With r²SCAN, we obtain for Pt on Zn's site in wurtzite ZnO (P63mc) (neutral, 2 unpaired electrons, Pt relaxed off the site) a Pt off-centering distance d_off of 0.53 angstrom.

Calculations on the reaction Ni(iPr-amd)2(g) + SiH2Cl2(g) → NiSi(s) + 2 CH3CH(CH3)NCHCH3(g) + 2 CH3CN(g) + C2H2(g) + 2 H2(g) + 2 HCl(g) (iPr-amd: N,N'-diisopropylacetamidinate) with RPBE//rev-vdW-DF2 (remark: this method missed its lab check, putting depositions too far uphill) yield a ΔE_elec of reaction of 3.94 eV, a Gibbs reaction energy at 200 °C, all gases at 1 bar each of -2.11 eV, a Gibbs reaction energy at 300 °C, all gases at 1 bar each of -3.18 eV and a Gibbs reaction energy at 400 °C, all gases at 1 bar each of -4.26 eV.

With r²SCAN, we obtain for an O atom (bonded to 2 In and 3 Zn; 2.90 Å from the defect) at an O vacancy (charge 0; the missing O was bonded to 1 In and 3 Zn; nearest metals Zn at 1.5 Å, Zn at 1.7 Å, Zn at 1.8 Å, In at 2.8 Å and In at 2.9 Å) in amorphous In-Zn-O with In:Zn = 1:2 (remark: such values missed their lab check; a learned potential made the glass) a ¹⁷O quadrupolar coupling constant C_Q of 1.72 MHz and an electric field gradient asymmetry parameter of 0.65.

Calculations on HfO2 (polar orthorhombic Pca2₁) doped with Nd on 6.25% of the cation sublattice and charge-balanced by vacancies on 1.56% of O sites ((111) thin film, +2% epitaxial strain, one Hf30Nd2O63 SQS supercell, lowest unconstrained path found for ferroelectric switching of 32 f.u.) with r²SCAN (remark: not checked against measurements) yield a transition-state energy for polarization switching, relative to the initial polar state of 40.5 meV per formula unit.

With G0W0@ωB97X-D3(BJ)//ωB97X-D3(BJ), we obtain for gaseous Fe(CO)3(thf) (name: tricarbonyl(tetrahydrofuran)iron) (remark: not checked against measurements) a binding energy of the occupied level numbered 19 from the HOMO, degenerate sets counted once of 16.7 eV, a binding energy of the occupied level numbered 20 from the HOMO, degenerate sets counted once of 17.9 eV, a binding energy of the occupied level numbered 21 from the HOMO, degenerate sets counted once of 17.9 eV, a binding energy of the occupied level numbered 22 from the HOMO, degenerate sets counted once of 18.1 eV, a binding energy of the occupied level numbered 23 from the HOMO, degenerate sets counted once of 18.4 eV and a binding energy of the occupied level numbered 24 from the HOMO, degenerate sets counted once of 20.7 eV.

Calculations on a Xe atom (no bond to the surface) of reacted XeF2 (split into Xe (with no bond to the surface) and 2 × F (on La)) on hydroxylated h-La2O3(0001) with 10.0 OH nm⁻² (surface coverage 0.83 nm⁻²) with r²SCAN ΔSCF on r²SCAN+rVV10 geometries (remark: not checked against measurements; one of several forms of this termination; the surface is metastable, as it has a lower form; other products may be lower) yield an initial-state term of ΔEB(Xe 3d5/2) relative to Xe attached to 2 F in XeF2 gas of -4.01 eV.

With r²SCAN+rVV10, we obtain for an adsorbed Pd2 cluster on the basal plane of monolayer 1T-HfS2 (remark: this method missed its lab check; reactions weren't searched for, so a lower one may exist) a ΔE (surface-bond-breaking vs lowest-energy intact configuration) of -0.27 eV.

Calculations on the aqueous cleavage of the Ga-N bond of GaCl2(H2O)-NH2 (a cluster model of GaN) by HBr (3 further explicit waters, etchant at 1 mol/L, its parts already together, a path on which the metal first binds the new group) with ωB97M-V/C-PCM//B3LYP-D4 (remark: this method missed its lab check; includes the metal's uptake of water; the metal may hold too few waters) yield a Gibbs free energy of the first transition state (Ga-Br bond formation) relative to the separated reactants at 25 °C of -4.4 kJ mol⁻¹ and a G_rel of transition state 2 (H transfer and Ga–N bond rupture, 25 °C, zero at the isolated reactants) of 33.4 kJ mol⁻¹.

Calculations on interstitial Au in gamma-InSe (R3m) with HSE yield a d_min(Au–Se), q = +1 of 2.41 angstrom.

With GGA-PBEsol, we obtain for the band of the Hf-O stretch of OH bonded to Hf (2 modes per cell) on amorphous HfO2 with 6.7 OH per nm² (1.2 nm² cell) (remark: not checked against measurements; one small patch, and a learned potential made the glass; rough, from few k-points) an IIR per cell (in-plane, x + y) of 210 km/mol.

With optB88-vdW//rev-vdW-DF2, we obtain for the reaction 2 Ni(acac)2(g) + 13/2 [AlH(CH3)2]2(g) → Ni2Al3(s) + 4 Al(acac)(CH3)2(g) + 6 Al(CH3)3(g) + 13/2 H2(g) (acac: acetylacetonate) (remark: this method missed its lab check, putting depositions too far uphill) a ΔE_elec of reaction of -7.36 eV, a Gibbs reaction energy at 200 °C, all gases at 1 bar each of -12.99 eV, a Gibbs reaction energy at 300 °C, all gases at 1 bar each of -14.06 eV and a Gibbs reaction energy at 400 °C, all gases at 1 bar each of -15.14 eV.

With DD-r²SCAN, we obtain for a defect pair of a C interstitial defect and Sn at a substitutional site in c-silicon (total magnetic moment 1 μB for q = +1 and 0 μB for q = 0) (remark: from an extrapolated curve; such barriers missed their lab check, and real ones can be far lower) a classical barrier to electron trapping by the defect in charge state +1, from configuration-coordinate curves of 1.36 eV and a hole capture barrier Eb (classical, CCD, initial charge state q = 0) of 0.16 eV.

Calculations on a Ga atom (bonded to 4 O; 3.07 Å from the defect) (the lower in coupling of 2 such) at an O vacancy (charge +2; the missing O was bonded to 2 Ga and 1 Zn; nearest metals Ga at 1.8 Å, Zn at 2.3 Å, Ga at 2.4 Å, Ga at 3.1 Å and Ga at 3.1 Å) in amorphous Ga-Zn-O with Ga:Zn = 2:1 with LAK on r²SCAN geometries (remark: such values missed their lab check; a learned potential made the glass) yield a gallium-71 quadrupolar coupling C_Q of -11.7 MHz.

Calculations on an isolated Nb adatom at a close-packed step edge of Rh(100) with GGA-PBEsol yield a ΔE(terrace → step foot) of -0.442 eV.

With LAK on r²SCAN geometries, we obtain for As-doped ZnSe (F-43m, 6.9×10²⁰ cm⁻³, 3.12% of Se sites substituted) (periodically repeated neutral dopants, lattice constants fixed at the undoped r2SCAN values, no SOC) (remark: not checked against measurements) a net magnetic moment per dopant of 0.46 μ_B, a local magnetic moment of As of 0.08 μ_B and a mag. moment on the atoms bonded to As of 0.04 μ_B.

Calculations on an Al interstitial defect in wurtzite gallium nitride (P6_3mc) (charge state +1, free-carrier scattering neglected, defect concentration 1 × 10²⁰ cm⁻³, directionally averaged) with PBEsol (partly with r²SCAN force constants) + T-matrix and Boltzmann transport (remark: the same calculation in r2SCAN missed its lab check on dopants that give free carriers; the defect's scattering is probably a little low; rough, as an atom is too loosely held to be harmonic) yield a lattice thermal conductivity κL at 300 K with the defect modeled as a massless force-constant perturbation of 81.6 W m⁻¹ K⁻¹.

Calculations on (111)-oriented polar orthorhombic ZrO2 (space group Pca2_1) between short-circuited (0001)-oriented ruthenium electrodes (6 cation planes thick, hcp Ru strained to fit the film, abrupt single-domain model, polarization counted from cubic fluorite, with 1 O removed for each outermost cation at its top interface, at the bottom electrode) with LDA on r²SCAN+rVV10 geometries (remark: the same calculation in r2SCAN+rVV10 missed its lab check; includes any change in the interface's bonding) yield a change in electron Schottky barrier height on polarization reversal (P away from minus toward the electrode) of -0.25 eV.

With HSE, we obtain for a defect pair of a H interstitial defect and vanadium replacing Si in 4H-silicon carbide (4H polytype, charge -1, spin 1/2, on the hexagonal site of Si, about Cs symmetry, nucleus: Si with 4 C at 1.87 to 1.92 Å and 1 H at 1.92 Å, 2.98 Å from the atom with the most spin, mean of 2 alike) (remark: a mean over unlike nuclei or directions) a N↑ − N↓ in the atom's Voronoi cell of 0.007 electrons, a PAW-sphere s spin population of the atom of 0.003 electrons and a net p-electron spin within the atom's projector augmented-wave sphere of 0.004 electrons.

Calculations on Mo diffusion via vacancies in Al3 Ru2 (I4/mmm) (substituting for Ru, as a complex with a vacant Ru site) with r²SCAN (remark: this method missed its lab check; an upper bound) yield a diffusion activation energy at constant vacancy concentration of 2.93 eV.

Calculations on m-phase Hf0.5Zr0.5O2 (P21/c) containing yttrium at 9.38% and vanadium at 9.38% of all cations (stress-free, Hf13Zr13Y3V3O64 SQS supercell, one configuration) with r²SCAN+rVV10 yield an effective coordination number around V of 4.4, an average bond length of V of 1.819 angstrom, an effective coordination number around O of 3.1 and an average bond length of O of 2.083 angstrom.

With GGA-PBEsol, we obtain for the band of the antisymmetric Al-F stretch of F bonded to two Al (one mode per cell) on Al2O3 (amorphous, F coverage 7.2 nm⁻²) (1.1 nm² surface cell) (remark: one small patch, and a learned potential made the glass) an average bond length for the stretching mode of 1.791 angstrom.

With HSE, we obtain for a defect pair of Ti replacing Al and Ga replacing Al in wurtzite aluminum nitride (charge 0, spin 1/2, about C1 symmetry, nucleus: N with 2 Al at 1.87 Å, 1 Ga at 1.93 Å and 1 Ti at 2.05 Å, 2.05 Å from the atom with the most spin) an isotropic ¹⁴N hfcc of -3.37 MHz, a dipolar hyperfine coupling T of ¹⁴N (A∥ = A_iso + 2T) of 0.96 MHz, a quadrupolar coupling constant CQ for nitrogen-14 of 1.00 MHz, an asymmetry parameter η of 0.62, a N↑ − N↓ in the atom's Voronoi cell of 0.023 electrons and a PAW-sphere s spin population of the atom of -0.001 electrons.

With transition-state theory on r²SCAN+rVV10 with PBEsol's prefactor, we obtain for an isolated Ru adatom at a close-packed step edge of Pd(100) (remark: this method missed its lab check on barriers; the adatom is metastable, as it's lower once it enters or rearranges the surface; the slab's magnetism may be an artefact; the prefactor is assumed, and may be tenfold off) a frequency per pathway of exchange descent at the step edge at 25 °C of 17000 s⁻¹, a frequency per pathway of exchange descent at the step edge at 100 °C of 770000 s⁻¹, a frequency per pathway of exchange descent at the step edge at 250 °C of 6.1e+07 s⁻¹ and a frequency per pathway of exchange descent at the step edge at 400 °C of 6.9e+08 s⁻¹.

With DD-PBE0 on HSE06 geometries, we obtain for Os replacing Ga in monoclinic gallium oxide (charge +2, spin 3/2, on the Ga site with 6 O at a mean 2.00 Å, about Cs symmetry, nucleus: O with 2 Ga at 1.90 to 2.06 Å and 1 Os at 1.92 Å, 1.92 Å from the atom with the most spin, mean of 2 alike) an isotropic part of the ¹⁷O hyperfine tensor of -5.35 MHz, an anisotropic part b of the ¹⁷O hyperfine interaction (A∥ = a_iso + 2b) of -5.74 MHz, an eQV_zz/h at the ¹⁷O nucleus of 4.76 MHz and a N↑ − N↓ in the atom's Voronoi cell of 0.177 electrons.

Calculations on F diffusion along the coincidence interface of Rh(111) with bcc Ta(110) (heterointerface cell of 6:5 surface cells at 19.5°, Ta lattice strained to fit by -0.4% and -2.4%) with r²SCAN (remark: this method missed its lab check; an idealized interface; the defect probably lies lower away from the interface) yield a migration activation energy Em of the F interstitial along [-101] of 0.02 eV and a migration activation energy Em of the F interstitial along [1-21] of 2.28 eV.

With r²SCAN, we obtain for substitutionally In-doped w-CdSe (P6₃mc), In_Cd at 1.39% site fraction of the Cd sublattice, 2.4×10²⁰ cm⁻³ (periodically repeated neutral impurity, at the pure host's r2SCAN+rVV10 lattice constants, SOC not included) (remark: not checked against measurements) an rms electron–defect scattering matrix element of the dopant multiplied by supercell volume Ω, for q = 0.30 Å⁻¹ at 0.56 eV from the conduction band edge of 220 eV Å³.

Calculations on a defect pair of Si replacing Y and N replacing O in bixbyite yttrium oxide (charge +3, spin 1/2, on the Y site with 6 O at a mean 2.28 Å, about C1 symmetry, nucleus: Si with 3 O at 1.64 to 1.66 Å and 1 N at 1.81 Å, part of the defect, 1.81 Å from the atom with the most spin) with r²SCAN on HSE06 geometries (remark: the isotropic part lacks core polarization) yield a ²⁹Si Fermi contact term of 29.0 MHz and an axial spin-dipolar term b of the ²⁹Si A-tensor (A∥ = a_iso + 2b) of 0.46 MHz.

Calculations on As on O's site in monoclinic ZrO2 (P21/c) (on the O site with 3 Zr neighbours at a mean 2.09 Å, net spin 1 μB at charge 0 and 0 μB at charge -1) with HISS + one-dimensional multiphonon theory with HSE06 coupling (remark: it has rearranged away from the named sites; one charge is never the lowest (negative U); such values missed their lab check badly, and real capture can be far faster) yield an electron trapping cross-section at 300 K, direct multiphonon mechanism, trap charge 0 before capture of 1.6e-18 cm².

With r²SCAN, we obtain for tellurium-doped Si3Ge (P-4m2) containing 1.9×10²⁰ cm⁻³ of substitutional Te_Si (0.521% of that sublattice) (chemically ordered alloy, supercell of neutral dopants, mm2 dopant site with 2 Si and 2 Ge nearest neighbors, lattice constants from undoped r2SCAN, SOC not included) (remark: the same calculation in HSE06 missed its lab check; another form is close in energy, and other methods may prefer it; the sampled k-points may miss some valleys) an optical effective mass of the undoped host with the same number of electrons added in a jellium background of 0.432 m_e and an unscreened free-carrier plasma energy of the undoped crystal with as many electrons and a uniform neutralising background of 1.10 eV.

With finite-field PBEsol, we obtain for those unreacted O-H bonds that were held in place (4 per cell) around the step O-Hf(C5H5)2Cl* + H2O → O-Hf(C5H5)2(OH)* + HCl (earlier: HfCp2Cl2 binds at O-H and loses Cl as HCl) on α-cristobalite SiO2(101) surface with 4.9 single silanol groups per nm² (1.6 nm² surface cell) (remark: not checked against measurements; another conformer than in r2SCAN+rVV10; each bond is taken as a local mode) a ΣI_IR of their stretches (before the step, E ∥ surface normal) of 105 km/mol.

Calculations on the band of the bend of CH bonded to two C and Ru (the 2nd highest in wavenumber of 6 such; one mode per cell) at the reacting site after the step RuCp2 → Ru(C5H5)* + C5H5* on pristine Cu(111) slab (0.9 nm² surface cell) with r²SCAN+rVV10 (remark: such values missed their lab check in r2SCAN+rVV10; the product may have lower forms) yield a harmonic vibrational wavenumber ν̃ of 1267 1/cm and a harmonic frequency with H replaced by D of 993 1/cm.

Calculations on a shorted capacitor of polar (Pca21) Hf0.5Zr0.5O2 (001) between Mo(110) electrodes (8 cation planes thick, ordered alloy, bcc Mo strained to fit the film, abrupt single-domain model, polarization counted from cubic fluorite, with Ti in place of all the outermost cations at its top interface, polarized toward the top interface) with RPBE on r²SCAN+rVV10 geometries (remark: not checked against measurements) yield a Δ(E_CBM − EF) at the top interface relative to the stoichiometric termination of 0.65 eV.